crystal	symmetry	case	lab value	theory	result
gamma-Zn11Ni2	-	-	-	r²SCAN	calculated density 8.11 g/cc; energy above the convex hull of competing phases -16 meV/atom; cohesion energy 2.11 eV atom⁻¹; electronic density of states at the Fermi level N(EF) 0.13 per eV per atom
Sn3AuSe2	I4/mmm	-	-	r²SCAN	calculated density 7.82 g/cc; energy above the convex hull of competing phases 50 meV/atom; cohesion energy 3.34 eV atom⁻¹; electronic density of states at the Fermi level N(EF) 0.27 per eV per atom
Rb2GeSe3	C2/m	-	-	r²SCAN	calculated density 3.81 g/cc; energy above the convex hull of competing phases -24 meV/atom; cohesion energy 3.19 eV atom⁻¹
CrB-type GaNd	-	-	-	GGA-PBEsol	calculated density 7.04 g/cc; energy above the convex hull of competing phases -13 meV/atom; electronic density of states at the Fermi level N(EF) 0.92 per eV per atom
TiTe5	P2/m	-	-	r2SCAN+rVV10	calculated density 6.08 g/cc; energy above the convex hull of competing phases 69 meV/atom; cohesion energy 3.25 eV atom⁻¹; electronic density of states at the Fermi level N(EF) 0.10 per eV per atom
Sc3Sb2Se	P-3m1	-	-	r²SCAN	calculated density 5.34 g/cc; energy above the convex hull of competing phases 25 meV/atom; cohesion energy 4.63 eV atom⁻¹; electronic density of states at the Fermi level N(EF) 0.33 per eV per atom
monoclinic TaS3	-	-	density = 6.2 g/cm³ (monoclinic, X-ray diffraction)	r2SCAN+rVV10	calculated density 6.14 g/cc; energy above the convex hull of competing phases -58 meV/atom; cohesion energy 5.36 eV atom⁻¹; electronic density of states at the Fermi level N(EF) 0.10 per eV per atom
Bi4Mg8ZnO18	P3	no spin	-	r²SCAN	calculated density 6.44 g/cc; cohesion energy 4.44 eV atom⁻¹